| formula | space group | theory | remark | magnetic moment [μB per atom] |
|---|---|---|---|---|
| Zn₂HfGeO₆ | P4₂/mcm, #132 | DFT (r2SCAN) | - | 0.00 |
| niobium dinitride | P4/mmm, #123 | DFT (r2SCAN) | - | 0.00 |
| Sr2Ga3Si4 | C2/m | DFT (r2SCAN) | - | 0.00 |
| hafnium ditelluride | R3̄m, #166 | rev-vdW-DF2 | - | 0.00 |
| FeNi₂Al₃ | P3̄m1, #164 | DFT (r2SCAN) | - | 0.00 |
| MoMn₄Fe₃ | R3̄m, #166 | DFT (r2SCAN) | - | 0.00 |
| MgTi₃Mn₂Pd₂ | P4/mmm, #123 | r2SCAN+rVV10 | - | 0.00 |
| manganese orthosilicate | Pnma, #62 | r2SCAN+U | - | 0.00 |
| Gd₂PdAuSe₅ | P2₁/c, #14 | r2SCAN+rVV10 | the magnetic order is undecided | 0.00 |
| Mo₃N₂₀ | I4₁/amd, #141 | DFT (r2SCAN) | - | 0.00 |
| Sn₂C | Cmcm, #63 | DFT (r2SCAN) | - | 0.00 |
| YNiHfN3 | R3m | DFT (r2SCAN) | - | 0.00 |
| CoBi3 | P-3 | r2SCAN+rVV10 | the magnetic order is undecided | 0.43 |
| β-lithium arsenate | - | DFT (r2SCAN) | - | 0.00 |
| TiMoSi₂ | Pnma, #62 | DFT (r2SCAN) | - | 0.00 |
| iron mononitride | P6₃mc, #186 | DFT (r2SCAN) | - | 0.00 |